Formula; Symmetry; Case; Theory; Remark; Result; expt.
rhombohedral scandium(III) sulfide; R-3; titanium on the scandium site (site 1 of 3), 1 out of 12; PBEsol; doubtful; theoretical largest Eg near the Fermi energy 0.748 eV; undoped Sc2S3 (Fddd): band gap = 2.8 eV
triclinic LiMoS2; P-1; nitrogen on the sulfur site (site 3 of 4), 1 out of 24; r²SCAN+rVV10; -; "theoretical largest Eg near the Fermi energy 0.825 eV; theoretical energy gap between occupied and unoccupied states 0.825 eV"; -
tetragonal Ga2In5N7; I-4m2; -; HSE06; -; "theoretical largest Eg near the Fermi energy 0.922 eV; theoretical energy gap between occupied and unoccupied states 0.922 eV"; -
monoclinic SSe3TeZn5; Cm; neutral fluorine at an interstitial site, 30-atom host supercell; r2SCAN; -; "theoretical largest Eg near the Fermi energy 1.247 eV; theoretical energy gap between occupied and unoccupied states 0.000 eV"; -
rhombohedral MgO6WZn2; R3; -; HSE06; -; "theoretical largest Eg near the Fermi energy 4.184 eV; theoretical energy gap between occupied and unoccupied states 4.184 eV"; -
tetragonal GaIn6N8Y; P-42m; -; DD-PBE0; -; "theoretical largest Eg near the Fermi energy 0.870 eV; theoretical energy gap between occupied and unoccupied states 0.870 eV"; -
tetragonal tribarium silicate; I4/mcm; manganese on the silicon site, 1 out of 4; r2SCAN; -; "theoretical largest Eg near the Fermi energy 1.319 eV; theoretical energy gap between occupied and unoccupied states 1.319 eV"; -
orthorhombic gallium vanadate; Cmcm; -; HSE12s; -; "theoretical largest Eg near the Fermi energy 5.347 eV; theoretical energy gap between occupied and unoccupied states 5.347 eV"; -
weberite F7GaNa2Ni; -; zinc on the sodium site (site 1 of 2), 1 out of 8; DD-RSH-CAM; "not the ground state; doubtful: the moment doesn't fit the electron count, so bands are partly filled on this k-mesh"; "theoretical largest Eg near the Fermi energy 8.342 eV; theoretical energy gap between occupied and unoccupied states 0.000 eV; net spin magnetisation per cell 7.5 μ_B; highest spin moment of any atom 1.882 μ_B"; -
monoclinic Cd2MgS3; Cm; -; HSE06; -; "theoretical largest Eg near the Fermi energy 2.758 eV; theoretical energy gap between occupied and unoccupied states 2.758 eV"; -
tetragonal I4STl6; P4/mnc; bromine on the iodine site, 1 out of 16; HSE06; -; "theoretical largest Eg near the Fermi energy 2.247 eV; theoretical energy gap between occupied and unoccupied states 2.247 eV"; undoped I4STl6 (P4/mnc): band gap = 2.04 eV (direct)
HP2-silicon disulfide; -; copper on the silicon site (site 2 of 3), 1 out of 12; PBEsol; -; "theoretical largest Eg near the Fermi energy 1.911 eV; theoretical energy gap between occupied and unoccupied states 0.000 eV"; -